Simulation summary

Task: estimate the r²SCAN with hybrid band edges result for amorphous Ta2Ti2O9 on GaN (remark: a learned potential made the glass).
Answer: VBO (barrier for holes from GaN into Ta2Ti2O9) 1.061 eV

Task: estimate the r²SCAN+rVV10 with HSE06 band edges result for AgMg(110) in contact with K2NiF4-type Sr2TiO4(001).
Answer: Ec − EF at the interface 0.37 eV

Q: What does r²SCAN+rVV10 give for P4/nmm LaCuOS(001) on I213 Hg3S2Cl2(100)?
A: The ideal work of separation (W_sep) is 0.83 J m-2, the smallest cross-interface atomic separation is 2.25 Å and the potential step due to the interface dipole is -0.83 eV.

Q: What does r²SCAN+rVV10 with HSE06 band edges give for TiN(001) in contact with SrO-terminated cubic perovskite-type SrTiO3(001) (remark: the interface didn't stay intact)?
A: The Ec − EF at the interface is 0.14 eV.

Task: estimate the r²SCAN with HSE06 band edges result for Cr3Si on Si(110), with segregated Ge (remark: this method failed its lab check).
Answer: Ec − EF at the interface 0.42 eV and EF − Ev at the interface 0.70 eV

Q: What does r²SCAN+rVV10 give for a film of cubic SrF2(111) on tetragonal MoO2(001) (remark: this method missed its lab check)?
A: The total (electronic + ionic) out-of-plane dielectric constant of the film is 6.40.

Task: estimate the r2SCAN meta-GGA result for NiGe on Si(110).
Answer: interfacial energy per unit area (γ_int) 0.65 J m-2

Task: estimate the r²SCAN+rVV10 result for the TaS2/1L BiOCl junction.
Answer: unrelaxed separation energy per unit area 0.230 J m-2, vertical distance between the monolayer and the surface 3.229 Å, contact work function 6.078 eV and change in E_vac after adding the 2D layer -0.054 eV

Q: What does r²SCAN+rVV10 give for a film of α-Co2Si(001) on monoclinic As2Se3(010) (remark: this method failed a lab check: work of separation)?
A: The ideal work of separation (W_sep) is 1.97 J m-2.

Q: What does r²SCAN+rVV10 give for Au(001) in contact with FeSi-type RhSi(001)?
A: The separation work is 2.39 J m-2, the min(W_sep, 2γ_metal) is 2.39 J m-2, the angle of contact is 45 ° and the interface distance d_int is 1.98 Å.

Task: estimate the r²SCAN+rVV10 with HSE06 band edges result for I4/mmm ZrAl3(001) on F-43m BN(100) (remark: this method failed a lab check: a barrier's change between two metals on one substrate).
Answer: Ec − EF at the interface 2.07 eV and EF − Ev at the interface 3.72 eV

Task: estimate the r2SCAN meta-GGA result for MoNi4 on CdTe(001).
Answer: interfacial energy per unit area (γ_int) 1.01 J m-2

Q: What does r2SCAN meta-GGA give for RuO2 on ZnS(110)?
A: The interfacial energy per unit area (γ_int) is 0.12 J m-2.

Task: estimate the r²SCAN+rVV10 with HSE06 band edges result for hexagonal LaGa2(0001)/cubic C(111) (remark: this method failed a lab check: a barrier's change between two metals on one substrate).
Answer: Ec − EF at the interface 3.56 eV and EF − Ev at the interface 1.75 eV

Q: What does a dielectric-dependent hybrid + spin-orbit coupling give for SrSnO3/CaSnO3 on CaSnO3(001)?
A: The Ev(SrSnO3) - Ev(CaSnO3) is 0.010 eV, the computed band gap of SrSnO3 is 4.523 eV and the computed band gap of CaSnO3 is 4.986 eV.

Q: What does r²SCAN+rVV10 with HSE06 band edges give for the tetragonal Ba2CaWO6(001)/tetragonal BaZrN2(001) heterojunction?
A: The Ev(Ba2CaWO6) - Ev(BaZrN2) is -1.60 eV and the Ec(Ba2CaWO6) - Ec(BaZrN2) is 0.66 eV.